compound; case; theory; result
gaseous Ti(SiH3)Cl3; name: trichloro(silyl)titanium; ωB97X-D3(BJ); "internuclear separation R(Ti–Si) 2.510 Å; central atom–ligand distance d(Ti–Cl) 2.169 Å; smallest angle subtended at titanium by two bonded chlorine atoms 118 °; θ_max(Cl–Ti–Cl) 119 °; angle subtended at Ti by Cl and Si 97 °"
silylation channel of the gas-phase TiCl4 + SiHCl3 reaction leading to Ti(SiCl3)Cl3 + HCl; -; ωB97X-D3(BJ); "Ti-Si bond length in the first product (bond formed by the reaction) 2.50 Å; MBO of the newly formed Ti–Si bond in product 1 0.92; q_Hirshfeld(Ti) in product 1 0.35 e; length of the newly formed H–Cl bond in the second product 1.28 Å; Mayer bond order of the new H-Cl bond in the second product 0.99"
the gas-phase silylation Ti(N(CH3)2)3Cp + SiH4 → Ti(N(CH3)2)2(SiH3)Cp + HN(CH3)2; -; ωB97X-D3(BJ); "Ti-Si bond length in the first product (bond formed by the reaction) 2.55 Å; MBO of the newly formed Ti–Si bond in product 1 0.89; q_Hirshfeld(Ti) in product 1 0.32 e; length of the newly formed H–N bond in the second product 1.01 Å; Mayer bond order of the new H-N bond in the second product 0.98"